{"compound": "YInSe2", "space_group": "R-3m", "method": "r2SCAN", "calculated density [g cm⁻³]": 5.25, "signed distance to the hull of all other phases (positive above) [meV per atom]": 37, "E_coh per atom [eV per atom]": 4.40}
{"compound": "AlSbI6", "space_group": "R-3", "method": "r2SCAN+rVV10", "calculated density [g cm⁻³]": 5.19, "signed distance to the hull of all other phases (positive above) [meV per atom]": 108, "E_coh per atom [eV per atom]": 2.35, "experiment": "AlSbI6 (monoclinic): density 4.39 g/cm³ (calculated from X-ray cell)"}
{"compound": "Ra4IrPt", "space_group": "R-3m", "method": "r2SCAN", "calculated density [g cm⁻³]": 7.51, "E_coh per atom [eV per atom]": 3.44, "density of states at the Fermi energy [per eV per atom]": 0.506}
{"compound": "InOBr", "space_group": "Pmmn", "method": "r2SCAN", "calculated density [g cm⁻³]": 5.26, "signed distance to the hull of all other phases (positive above) [meV per atom]": -7, "E_coh per atom [eV per atom]": 3.68}